1. AgAlSiTe4 (I-4): PBEsol+D3(BJ) (remark: doubtful: it includes the strain energy of another functional's geometry) enthalpy of formation -0.09 eV per atom
2. trigonal Pb3 Se5 Te1 Zn3 (P3m1, no. 156): DFT-r2SCAN enthalpy of formation -0.56 eV per atom